DFT results

DFT-r2SCAN predicts that actinium platinum hydride (AcPtH2) (#166) has a Vzz at the Ac nucleus of 19.8 ×10²¹ V/m², a ηQ(Ac) of 0.00, a Vzz at the H nucleus of 0.98 ×10²¹ V/m², a ηQ(H) of 0.00, an unsigned quadrupole coupling constant (QCC) of H of 0.068 MHz and a H NQR frequency ν_NQR (highest line) of 0.051 MHz.
DFT-r2SCAN gives La3RuGa3Ge2 (P-62m) a Vzz at the La nucleus of 5.55 ×10²¹ V/m², a ηQ(La) of 0.68, an unsigned quadrupole coupling constant (QCC) of La of 27.7 MHz, a La NQR frequency ν_NQR (highest line) of 5.64 MHz, a Vzz at the Ru nucleus of -2.93 ×10²¹ V/m² and a ηQ(Ru) of 0.00.
r2SCAN+U+rVV10 gives K2Mn3Br8 (C2/m) a Vzz at the K nucleus of -1.55 ×10²¹ V/m², a ηQ(K) of 0.13, an unsigned quadrupole coupling constant (QCC) of K of 2.26 MHz and a K NQR frequency ν_NQR (highest line) of 1.14 MHz.
r2SCAN+U gives magnesium nickel cobalt oxide (MgNi4CoO8) (#2) a Vzz at the Mg nucleus of -0.89 ×10²¹ V/m², a ηQ(Mg) of 0.66, an unsigned quadrupole coupling constant (QCC) of Mg of 4.30 MHz, a Mg NQR frequency ν_NQR (highest line) of 1.20 MHz, a Vzz at the Co nucleus of -15.9 ×10²¹ V/m² and a ηQ(Co) of 0.19.